r2SCAN+U run on Ni5GeO4(BO3)2 [Pmc21] finished: shear modulus of elasticity = 79 GPa, Young modulus = 206 GPa
r²SCAN run on monoclinic InO4Ru [P2/c] finished: shear modulus of elasticity = 75 GPa, Young modulus = 199 GPa
r²SCAN run on Ca3VN3 [Cmcm] finished: shear modulus of elasticity = 55 GPa, Young modulus = 138 GPa
r2SCAN+rVV10 run on CsCdIn3 [I4mm] finished: shear modulus of elasticity = 16 GPa, Young modulus = 41 GPa
r²SCAN run on trigonal AlCo3Fe2 [P-3m1] finished: shear modulus of elasticity = 122 GPa, Young modulus = 307 GPa
r2SCAN+rVV10 run on tetragonal GeSc5Te4 [I4/m] finished: shear modulus of elasticity = 39 GPa, Young modulus = 99 GPa
r²SCAN run on monoclinic MnO4Ta [P2/c] finished: shear modulus of elasticity = 84 GPa, Young modulus = 221 GPa
r²SCAN run on orthorhombic IrMnSi [Pnma] finished: shear modulus of elasticity = 92 GPa, Young modulus = 235 GPa
r²SCAN run on monoclinic Na2O4SnZn [P2/m] finished: shear modulus of elasticity = 63 GPa, Young modulus = 158 GPa
r²SCAN run on trigonal InS3Si [P-31m] finished: shear modulus of elasticity = 15 GPa, Young modulus = 37 GPa
r²SCAN run on orthorhombic Er3GaS6 [Cmc21] finished: shear modulus of elasticity = 35 GPa, Young modulus = 91 GPa
r2SCAN+rVV10 run on monoclinic AgS3SrY [C2/m] finished: shear modulus of elasticity = 33 GPa, Young modulus = 84 GPa
r²SCAN run on monoclinic Al2S5Zn2 [C2] finished: shear modulus of elasticity = 30 GPa, Young modulus = 75 GPa
r²SCAN run on tetragonal CoLaSb2 [P4/nmm] finished: shear modulus of elasticity = 37 GPa, Young modulus = 94 GPa
r2SCAN+U run on monoclinic La2LiMoO6 [P21/c] finished: shear modulus of elasticity = 52 GPa, Young modulus = 133 GPa
r²SCAN run on tetragonal AgNd2Pd2 [P4/mbm] finished: shear modulus of elasticity = 24 GPa, Young modulus = 66 GPa
r2SCAN+U+rVV10 run on rhombohedral Br8Mn3Rb2 [R-3m] finished: shear modulus of elasticity = 9 GPa, Young modulus = 23 GPa
r²SCAN run on monoclinic O3SrTe [P21/c] finished: shear modulus of elasticity = 28 GPa, Young modulus = 71 GPa
r²SCAN run on U2Ru3P [R-3m] finished: shear modulus of elasticity = 63 GPa, Young modulus = 172 GPa
r2SCAN+rVV10 run on monoclinic Au5Pd7 [C2/m] finished: shear modulus of elasticity = 40 GPa, Young modulus = 113 GPa
r²SCAN run on ScHf3Si4 [Pm] finished: shear modulus of elasticity = 89 GPa, Young modulus = 221 GPa
r²SCAN run on hexagonal CPbTh2 [P63/mmc] finished: shear modulus of elasticity = 35 GPa, Young modulus = 93 GPa
r²SCAN run on V2Al [I4/mmm] finished: shear modulus of elasticity = 90 GPa, Young modulus = 218 GPa
r²SCAN run on monoclinic Nb2S2Sb [P21/m] finished: shear modulus of elasticity = 45 GPa, Young modulus = 112 GPa